Computed values

Crystal; Symmetry; Case; Theory; Remark; Result
PtY2(001) surface; Pnma, No. 62; -; r²SCAN; on (001), next to Y; "barrier to splitting adsorbed CH4 in r2SCAN 0.88 eV; barrier to splitting gaseous CH4 in r2SCAN 0.709 eV; transition-state energy for splitting CH4 in r2SCAN 0.71 eV"
Bi8Se3; R-3m, No. 166; -; r²SCAN+rVV10; -; "density 8.91 g/cm³; energy above competing phases 7 meV/atom; cohesive energy 2.78 eV/atom; states at Fermi level 0.06 per eV per atom"
VBa4N4; P-1, No. 2; -; r²SCAN; -; electronic permittivity by r2SCAN 13.59
BeCdTe2; I-42d, No. 122; -; r²SCAN+rVV10; -; computed least direct gap 2.34 eV
Tl2GeO3; Cmc21; -; r²SCAN+rVV10; -; exfoliation energy 24.48 meV/Å²
MgTl6Cl8; Fm-3m, No. 225; -; DD-RSH-CAM with spin-orbit coupling; -; computed excess of the least direct gap over the band gap by DD-RSH-CAM 0.00 eV
chalcopyrite silver indium disulfide; I-42d, No. 122; substitutional Ti impurity at the Ag site (Ti_Ag); the study of a defect (r²SCAN, against HSE06's band edges); -; defect's formation energy in mid-gap, under the growth that favours it 1.46 eV
thulium monoantimonide (TmSb); Fm-3m, No. 225; -; r²SCAN; -; "density 8.46 g/cm³; energy above competing phases -316 meV/atom; states at Fermi level 0.11 per eV per atom"